Computed values

| Formula | Space group | Case | Theory | Remark | Result | experiment |
|---|---|---|---|---|---|---|
| rhombohedral AgPaO3 | R-3c | - | DFT (r2SCAN) | - | energy above competing phases 10 meV/atom | - |
| orthorhombic PdAl3 | Cmcm | - | DFT (r2SCAN) | - | density 4.97 g/cm³; energy above competing phases 46 meV/atom; cohesive energy 4.18 eV/atom; states at Fermi level 0.31 per eV per atom | PdAl3 (phase not stated): density = 4.583 g/cm³ (X-ray) |
| (001)-oriented monoclinic YHfTaO6 surface | P21/c | against: SiC | band alignment (HSE06, as a correction to r²SCAN) | about 0.3 eV less on a face of like energy | limiting barrier from cubic SiC by HSE06 at the most stable face 1.81 eV | - |
| cubic AgOsO3 | F-43m | - | DFT (r2SCAN) | - | formation energy -0.81 eV per atom | - |
| PbTiO4 | P21/c | (10-1) surface | r²SCAN+rVV10 | about 1.2 eV more on a face of like energy | semilocal electron affinity 6.12 eV; semilocal ionisation energy 7.50 eV | - |
| orthorhombic Ir2Ga2Ge | Pbcn | - | DFT (r2SCAN) | - | shear modulus 85 GPa; Young's modulus 220 GPa | - |
| (10-14)-oriented rhombohedral ordered Sr2ZrGe0.5Si0.5O6 surface | R-3 | - | DFT (r2SCAN) | - | surface energy 1.27 J/m² | - |
| Y5GaTe4 | P-1 | - | r²SCAN+rVV10 | - | formation energy -1.48 eV per atom | - |
| Zr5AsSe4 | I4/mmm | - | r²SCAN+rVV10 | - | net magnetic moment 0.00 μB per atom | - |
| monoclinic ordered Ba0.5Sr0.5SnS2 | Pc | - | r²SCANh | - | calculated least direct gap 2.43 eV; calculated band gap with spin-orbit coupling 2.22 eV; density 4.36 g/cm³; energy above competing phases 6 meV/atom | - |
| trigonal Lu17Ga18HfO53N | P3m1 | - | DFT (r2SCAN) | - | volume 11.9 Å³ per atom | - |
| triclinic Sr3BeIn8I32 | P1 | - | optB86b-vdW | - | density 4.49 g/cm³; energy above competing phases 45 meV/atom | - |